First-principles data

compound & symmetry & system & functional & remark & result & experiment \\
\hline
MoRu & Cmmm & - & DFT (r2SCAN) & - & density ρ 11.11 g/cm³; unit cell dimension c 12.15 Å; avg. NN distance at the Ru site (8 neighbors) 2.679 Å & - \\
TiBi$_2$PbO$_6$ & R3 & ε$_{biax}$ = -1% in the (0001) plane & LDA+U & - & conduction-band effective mass 0.83 m_e & - \\
cuprite red copper oxide & - & ε$_{biax}$ = +1.2% in the (111) plane & revPBE+D3 & without LO-TO splitting & highest Γ-point phonon frequency 627 cm⁻¹ & unstrained Cu2O (Pn-3m): highest zone-centre phonon = 79 meV (Γ4- (Γ15-) mode) \\
Ag2InSn & P-6m2 & - & DFT-PBEsol & - & DOS within ~0.2 eV of E$_F$ 0.398 states/eV per atom & - \\
Li4Br3Cl & Pm-3m & - & GW (G0W0 from PBE) & - & calculated lowest direct bandgap 7.437 eV & - \\
ordered W$_{0.5}$Mo$_{0.5}$Te$_2$ & P$\bar{3}$m1 & ε$_{biax}$ = +1.6% in the (0001) plane & GLLB-SC & - & calculated bandgap energy 1.01 eV & - \\
SnSSe & Pc & - & hybrid DFT (HSE06) & doubtful: it includes the strain energy of another functional's geometry & energy difference ΔE with respect to the I212121 ordered configuration 0.708 meV/atom & - \\
Hf$_2$ScRbO$_6$ & Amm2 & - & r2SCANh & - & calculated lowest direct bandgap 5.143 eV & - \\
TiRuTe & F-43m & +1.5% biaxial strain in the (111) plane & rSCAN & - & reciprocal of the direction-averaged inverse hole effective mass 0.528 m_e; E(ε) − E(0) 6.262 meV/atom; average in-plane stress (σ$_{xx}$ + σ$_{yy}$)/2 (tensile > 0) 3.428 GPa & - \\
Al$_6$AsP$_2$Sb$_3$ & Cm & - & rSCAN & - & calculated lowest direct bandgap 0.740 eV & - \\
Co$_2$LaC$_2$ & I4/mmm & - & SevenNet-l3i5 (machine-learned potential) & - & bulk modulus 134 GPa & - \\
In2SeS & P-3m1 & +1% biaxial strain in the (0001) plane, other dimensions held & PBE+D3(BJ) & - & conduction-band effective mass 0.09 m_e & - \\